Computed values

* gas-phase reaction MoO2Br2 + SiF(OH)(OSiH3)2 → MoO(OSiF(OSiH3)2)(OH)Br2, second reactant: a molecular model of a silanol beside a fluoride; surface modeled: silica: transition-state theory with Eckart tunneling on PBE0-D3(BJ)//ωB97X-D3(BJ) (remark: not checked against measurements) log10 of the rate constant in cm³ molecule⁻¹ s⁻¹ (100 °C, high-pressure limit) -25.1, log10 of the rate constant in cm³ molecule⁻¹ s⁻¹ (200 °C, high-pressure limit) -23.6, log10 of the rate constant in cm³ molecule⁻¹ s⁻¹ (300 °C, high-pressure limit) -22.6, log10 of the rate constant in cm³ molecule⁻¹ s⁻¹ (400 °C, high-pressure limit) -21.8
* dissociation of W(OH)⁺ into W and OH⁺ in the gas phase: ωB97M-V//ωB97X-D3(BJ) (remark: not checked against measurements; includes a large, rough spin-orbit shift; a ground state's spin is unsure) dissociation energy at 0 K 10.13 eV
* Σ13 (431)[-111] symmetric tilt grain boundary in L12 Al3Sc: r2SCAN meta-GGA (remark: not checked against measurements) grain boundary energy 1.148 J/m², excess volume per area 0.48 Å
* AlN in #186, ordered alloy with Ga substituting for 1 of 4 Al atoms, wurtzite-derived Al₃GaN₄ cell in P3m1, no net charge, (0001) planes fully occupied by gallium, shear loading along [1̄21̄0] on (101̄0), relaxed so that only the applied shear stress remains: r2SCAN meta-GGA volume change (at 21% shear strain) -1.8 %, volume change (at 24.5% shear strain) -2.7 %, volume change (at 26.2% shear strain) -3.2 %, volume change (at 28% shear strain) -3.9 %
* NiAl(110) (clean surface), reaction [C6H6N]* + HfCl4 → Cl* + [C6H6N]HfCl3 at a full inhibitor layer of aniline (bound by aniline → C6H6N* + ½ H2; 4.3 per nm²), less one molecule per cell,, lateral cell area 0.92 nm², under 10 Pa of gas: transition-state theory on r2SCAN+rVV10 (remark: not checked against measurements; from a constrained structure, not a true saddle; with estimated vibrations) log10 of the net rate per site in s⁻¹, ignoring competing reactions (150 °C) 0.9, log10 of the net rate per site in s⁻¹, ignoring competing reactions (250 °C) 0.8, log10 of the net rate per site in s⁻¹, ignoring competing reactions (350 °C) 0.8
* gas-phase reaction LaCl3(OMe2) → LaCl3 + Me2O: PBE0-D3(BJ) (remark: not checked against measurements) bond dissociation enthalpy at 298 K 107.7 kJ/mol, reaction entropy at 298 K and 1 bar 145 J/(mol K)
* reaction W((CH3)3CN)2(N(CH3)2)2* → W((CH3)3CN)(N(CH3)2)2* + (CH3)3CN* on Si-terminated tetragonal WSi2(112): rev-vdW-DF2 W-N distance in the transition state (breaking bond) 2.77 Å, magnitude of the transition state's imaginary frequency (rigid slab) 85 cm-1, net Bader charge on the adsorbate in the transition state -1.48 e, zero-point correction to the forward barrier -0.05 eV
* gas-phase dissociative electron attachment e⁻ + GaCl(NEtMe) → GaCl⁻ + NEtMe: CCSD(T)//ωB97X-D3(BJ) (remark: not checked against measurements) thermochemical threshold energy at 0 K 0.71 eV
* the reaction SiH2Br2* → SiHBr2* + H* on Mo(110): optB88-vdW//rev-vdW-DF2 (remark: not checked against measurements) reaction energy (each species adsorbed separately) -0.04 eV
* the gas-phase dissociative ionization e⁻ + MgFCl → MgCl + F⁺ + 2 e⁻: B2GP-PLYP-D3(BJ)//ωB97X-D3(BJ) (remark: not checked against measurements) thermochemical threshold energy at 0 K 23.28 eV
* RuAl in Pm-3m, B trapped at a vacancy of Ru, B next to 7 Ru and 1 Al, one Al atom moved from its own site to a site of Ru: r2SCAN+rVV10 on rescaled r2SCAN geometries (remark: not checked against measurements) binding energy of interstitial B to the vacancy (positive if they attract, without zero-point energy) 0.96 eV, binding energy of interstitial B to the vacancy (positive if they attract, with zero-point energy from r2SCAN) 1.05 eV
* silanol-terminated SiO₂ (α-cristobalite, (101) face) with 4.9 single ≡Si–OH sites per nm², C atom (in C9H24N3Zr; bonded to 3 H and C; one of 3 alike) of the adsorbed product of the step O-H* + Zr(NEtMe)4 → O-Zr(NEtMe)3* + HNEtMe, surface concentration Γ = 0.61 nm⁻²: PBEsol ΔSCF on r2SCAN+rVV10 geometries (remark: its lab check passed, but had no case like this; the product may have lower forms) core-level C 1s binding energy (from the vacuum level of the adsorbate-free surface, calibrated to one measured line) 290.07 eV